r2SCAN+rVV10 gives the reaction Si-H* + AlCl3 → Si-AlCl2* + HCl (ligand exchange on a hydrogen-ended surface) on H-terminated Si(111) (one H per surface Si atom) (cell area 1.15 nm²) (remark: its k-points omit Γ, so the gap may be too wide) an E_LUMO − E_vac of the slab after reaction, with any gaseous byproduct removed of -4.02 eV.
HSE06-D3(BJ)//r2SCAN+rVV10 predicts that the etch step (*Ge)2(*GeH)GeF + HF(g) + HF(g) → (*Ge)2GeF2 + *GeH2 + HF(g) (HF breaking the Ge-Ge dimer bond, with a second HF as the proton's relay) on Ge(100)-(2×1), with one H on each dimer atom (1.28 nm² cell) (remark: its k-points omit Γ, so the gap may be too wide) has a vacuum-referenced energy of the slab's lowest unoccupied state after reaction and desorption of any volatile product of -3.62 eV.
HSE06-D3(BJ)//r2SCAN+rVV10 predicts that the reaction O-H* + AlHMe2 → O-AlMe2* + H2 (first ligand exchange) on SiO2(101) (α-cristobalite, 4.9 single silanols/nm²) (cell area 1.63 nm²) has an E_LUMO − E_vac of the slab after reaction, with any gaseous byproduct removed of -1.51 eV.